the reaction ZrBr* + H* → Zr* + HBr* on Al-terminated D023-ZrAl3(110) was studied in harmonic transition-state theory on RPBE//rev-vdW-DF2 (remark: a lower minimum lies just before the saddle), where its base-10 logarithm of the per-site forward rate constant in s⁻¹ at 200 °C and unit coverages equals -13.9, its base-10 logarithm of the per-site forward rate constant in s⁻¹ at 300 °C and unit coverages equals -9.0 and its base-10 logarithm of the per-site forward rate constant in s⁻¹ at 400 °C and unit coverages equals -5.6.
Within harmonic transition-state theory on r2SCAN+rVV10//rev-vdW-DF2, the reaction H2O* → OH* + H* on Ru(10-15) precovered with 1.8 (Cp) per nm² (1.69 nm² cell) (remark: the same calculation in rev-vdW-DF2 missed its lab check on clean surfaces' barriers) is found to have a log10 of the forward rate constant in s⁻¹ at 200 °C of 7.1, a log10 of the forward rate constant in s⁻¹ at 300 °C of 8.0, a log10 of the forward rate constant in s⁻¹ at 400 °C of 8.7 and a log₁₀(k_−1/s⁻¹), reverse step, per site with θ = 1 for each reacting adsorbate, T = 300 °C of -2.8.